- Co3NiCu intermetallic (Imm2), (010) face, film thickness 7.1 Å: PBE WF 4.67 eV
- ThHg2 intermetallic, (11-20) surface slab, ≈7 Å thick, Hg → In substitution at the outermost Hg sites: PBEsol WF 4.00 eV
- Be2GaTi3 intermetallic (P-3m1), (10-10) face, film thickness 11.0 Å: PBEsol WF 3.61 eV
- TiMoCo (Ima2), (010) surface, 11.7 Å film: PBEsol WF 3.77 eV
- rocksalt GdN(001), film thickness 5.0 Å: PBE WF 2.38 eV
- Heusler TiRu2Al(110) (Fm-3m), film thickness 4.3 Å: PBE WF 4.37 eV
- In(10-11) (R-3m), film thickness 8.6 Å: r²SCAN WF 3.97 eV [expt.: In (phase not stated): work function = 4.12 eV (polycrystal or average over low-index faces)]
- TiRuO4 (Cmmm), (010) surface, 13.2 Å film: PBEsol (remark: doubtful) WF 5.60 eV